Simulation summary

formula, space group, method, result
BiCs₂YSeS₃, Pm, r2SCAN meta-GGA, density 4.974 g/cm³; mean distance to the nearest neighbour 2.977 Å; lattice constant a 7.267 Å; lattice constant b 4.174 Å; lattice constant c 8.478 Å; β of the conventional cell 106.4 °
In₄GeSb₂S, I4̄2m, r2SCAN meta-GGA, density 5.321 g/cm³; mean distance to the nearest neighbour 2.689 Å; lattice constant a 6.308 Å; lattice constant c 12.67 Å; mean distance from the S site to its 4 nearest neighbours 2.696 Å